First-principles data

Formula & Case & Theory & Remark & Result \\
\hline
HfO$_2$:Y (Pca2₁, 12.5% cation-site substitution, 3.12% of O sites vacant for charge balance) & +2% biaxially strained (111) film, disorder represented by a single Hf$_{28}$Y$_4$O$_{62}$ SQS, concerted polarization flip, polar and spacer layers exchanging roles & r2SCAN & the same calculation in r2SCAN+rVV10 missed its lab check; real films switch at far lower fields & intrinsic switching field from the maximum slope of the energy path, forward 4.4 MV/cm; backward intrinsic coercive field (maximum-slope estimate from the switching path) 1.6 MV/cm \\
α-cristobalite SiO$_2$(101) with a single-silanol density of 4.9 nm⁻² & band of the bend of OH bonded to Si (mixed with the Si-O stretch of O bonded to B and Si; Si-O stretch of OH bonded to Si; 2 modes per cell) at the reacting site after the step O-H* + BCl3 → O-BCl2* + HCl, lateral cell size 1.6 nm² & r2SCAN+rVV10 & such values missed their lab check in r2SCAN+rVV10; the product may have lower forms & minimum harmonic wavenumber among the band's modes 865 cm-1; maximum harmonic wavenumber among the band's modes 880 cm-1; harmonic wavenumber ν̃ probed by a surface-normal electric field 880 cm-1; harmonic wavenumber for an electric field parallel to the surface 874 cm-1 \\